{"compound": "Ra2CuScO4", "space_group": "#123", "method": "DFT-r2SCAN", "effective mass of electrons [m_0]": 2.00}
{"compound": "Ba2ZnBi2", "space_group": "#72", "method": "r²SCAN+rVV10", "effective mass of electrons [m_0]": 0.78}
{"compound": "CoVBr6", "space_group": "#12", "method": "r²SCAN+U+rVV10", "effective mass of electrons [m_0]": 3.80}
{"compound": "KPO3NH3", "space_group": "P21/c", "method": "DFT-r2SCAN", "effective mass of electrons [m_0]": 0.57}
{"compound": "PoCl3F", "space_group": "#12", "method": "r²SCAN+rVV10", "effective mass of electrons [m_0]": 1.20}
{"compound": "CoBrF", "space_group": "#12", "method": "r²SCAN+U+rVV10", "effective mass of electrons [m_0]": 20.00}
{"compound": "Ag3PaF8", "space_group": "#139", "method": "DFT-r2SCAN", "effective mass of electrons [m_0]": 19.00}
{"compound": "FeOF", "space_group": "#14", "method": "r²SCAN+U", "effective mass of electrons [m_0]": 22.00}